Computed values

crystal	space group	system	functional	result
ordered Sn0.75Ge0.25I2	R-3m	-	rVV10	density 4.936 g/cm³; mean distance to the nearest neighbour 3.143 Å; lattice constant a 8.950 Å; lattice constant c 21.01 Å; mean distance from Ge to its 6 nearest neighbours 3.091 Å; mean distance from Sn to its 6 nearest neighbours 3.223 Å
InAl2Sb3	P3m1	(11-20) slab, 9.0 Å thick film	PBEsol+D3	ionization energy 4.70 eV
orthorhombic WP	-	(100) slab, 5.7 Å thick film	PBEsol	mean distance to the nearest neighbour 2.424 Å; distance between the film's outermost nuclei 4.580 Å; shortest distance between two atoms 2.371 Å
Th2Al	I4/mcm	(101) surface, 4.5 Å film	PBEsol	surface energy 1.42 J/m²